DFT results

At the r²SCAN level, the 30° Shockley partial dislocation in C [Fd-3m, #227] (Burgers vector 1/6⟨112⟩, line along ⟨110⟩, glide plane (111), core structure: shuffle set, without the glide set's core column, dipole array with cores 12 Å apart) (remark: not checked against measurements) shows a shortest C-C bond length at the dislocation core of 1.46 angstrom and an upper limit of the carbon–carbon bond lengths at the core of 1.63 angstrom.